{"compound": "(NO2)8Mo(AsF6)7F6", "space_group": "P-1", "method": "r2SCAN+rVV10", "remark": "the magnetic order is undecided", "net moment [μB per atom]": 0.01}